formula, symmetry, theory, remark, volume [Å³/atom]
tetragonal As2CsPZn4, P4/mmm, DFT (PBEsol), -, 21.8
tetragonal Cu4FeGa6Mn, I4/mmm, r2SCAN meta-GGA, doubtful, 13.3